[r²SCAN+U] V3O(PO4)3 (P21/m): effective mass of electrons along the crystallographic b axis = 4.1 m_e
[DFT (r2SCAN)] Ca2GaAlO5 (Cmc21): electron mass parallel to the a-axis = 0.33 m_e, effective mass of electrons along the crystallographic b axis = 0.43 m_e, electron effective mass along [001] = 0.46 m_e
[r²SCAN+U] K2Co(SeO4)2·2H2O (P-1): electron effective mass m* along a direction tilted 31° from the reciprocal axis a* = 0.58 m_e, me* (40° from [100]) = 0.59 m_e, electron effective mass along a direction 31° from [001] = 0.70 m_e
[r²SCAN+rVV10] CsTlOsO4 (I-4): in-plane electron effective mass m*ab = 4.2 m_e, electron effective mass along [001] = 4.6 m_e
[r²SCAN+rVV10] C8H6N2O3 (P21/c): electron effective mass along [001] = 15 m_e, effective mass of electrons along the crystallographic b axis = 23 m_e, conduction-band effective mass along the bc-plane normal = 29 m_e
[DFT (r2SCAN)] Ag2ZnSnS4 (AZTS) (I-42m): in-plane electron effective mass m*ab = 0.15 m_e, electron effective mass along [001] = 0.22 m_e
[DFT (r2SCAN)] Rb4BeH6 (Cm): effective mass of electrons along the crystallographic b axis = 1.0 m_e, electron effective mass at 8° from the normal to the ab plane = 1.5 m_e, me* (8° from [100]) = 2.4 m_e
[DFT (r2SCAN)] BaGaSbO5 (C2/c): effective mass of electrons along the crystallographic b axis = 0.33 m_e, electron mass 7° off the [101] direction = 0.34 m_e, electron mass 10° off the [10−1] direction = 0.38 m_e
[r²SCAN+rVV10] C2H8AsNO3 (P21): me* (12° from [100]) = 1.6 m_e, electron effective mass at 12° from the normal to the ab plane = 2.6 m_e, effective mass of electrons along the crystallographic b axis = 6.1 m_e
[r²SCAN+rVV10] C6H16Br4N2Pb (P21/c): effective mass of electrons along the crystallographic b axis = 0.33 m_e, electron effective mass along [001] = 0.36 m_e
[r²SCAN+rVV10] C12H14CuO7P2 (C2/c): electron effective mass along [001] = 23 m_e
[r²SCAN+rVV10] C12H10Cd2N16 (P-1): electron mass 7° off the [10−1] direction = 24 m_e, electron effective mass at 12° from the b axis = 39 m_e